DFT results

crystal & theory & result \\
\hline
oxygen adsorbed on a single atomic layer of lithium over palladium on aluminum (111) subjected to +2% strain & PET-MAD (a learned potential) & energy of adsorption of oxygen at 1/4 ML surface coverage -4.75 eV; differential E_ad of O (θ from 1/4 to 1/2 ML) -3.66 eV; ΔE_ads(O, 1/2 → 1 ML) -2.27 eV; ν(O–surface) at 1/4 ML coverage 264 cm⁻¹ \\
atomic oxygen on an Ir monolayer on Rh/Ir(111) at a strain of -4.5% & r²SCAN (VASP, free layers: 2, k points: 12, layers: 4, spin orbit: False) & energy of adsorption of oxygen at 1/4 ML surface coverage -1.43 eV; differential E_ad of O (θ from 1/4 to 1/2 ML) -1.07 eV; adsorbate-induced work function change at 1/4 ML 0.28 eV; ν(O–surface) at 1/4 ML coverage 562 cm⁻¹ \\
O/Nb(110) at +1.7% strain & the mean of r²SCAN and BEEF-vdW & energy of adsorption of oxygen at 1/4 ML surface coverage -4.91 eV; adsorbate-induced work function change at 1/4 ML -0.10 eV; ν(O–surface) at 1/4 ML coverage 460 cm⁻¹; surface–subsurface layer swap energy with adsorbed O 0.00 eV per atom \\
O/Pd(111) at +1% strain & BEEF-vdW (VASP) & energy of adsorption of oxygen at 1/4 ML surface coverage -1.16 eV; adsorbate-induced work function change at 1/4 ML 0.62 eV \\
O/Al(111) at +7.5% strain & the mean of r²SCAN and BEEF-vdW & energy of adsorption of oxygen at 1/4 ML surface coverage -4.49 eV; differential E_ad of O (θ from 1/4 to 1/2 ML) -5.00 eV; ΔE_ads(O, 1/2 → 1 ML) -5.38 eV; adsorbate-induced work function change at 1/4 ML -0.10 eV; ν(O–surface) at 1/4 ML coverage 361 cm⁻¹; surface–subsurface layer swap energy with adsorbed O 0.00 eV per atom \\
oxygen on Al_ML/Cd/Mg(0001) & PET-MAD (a learned potential) & energy of adsorption of oxygen at 1/4 ML surface coverage -5.38 eV; differential E_ad of O (θ from 1/4 to 1/2 ML) -5.60 eV; ΔE_ads(O, 1/2 → 1 ML) -6.33 eV; ν(O–surface) at 1/4 ML coverage 320 cm⁻¹ \\
O/Ba(110) at +1% strain & PET-MAD (a learned potential) & energy of adsorption of oxygen at 1/4 ML surface coverage -6.46 eV; differential E_ad of O (θ from 1/4 to 1/2 ML) -6.27 eV; ΔE_ads(O, 1/2 → 1 ML) -5.76 eV; ν(O–surface) at 1/4 ML coverage 186 cm⁻¹ \\
oxygen on a monolayer of Ir on Pt on Pd(111) at +4% strain & PET-MAD (a learned potential) & energy of adsorption of oxygen at 1/4 ML surface coverage -3.66 eV; differential E_ad of O (θ from 1/4 to 1/2 ML) -2.70 eV; ΔE_ads(O, 1/2 → 1 ML) -2.04 eV; ν(O–surface) at 1/4 ML coverage 385 cm⁻¹ \\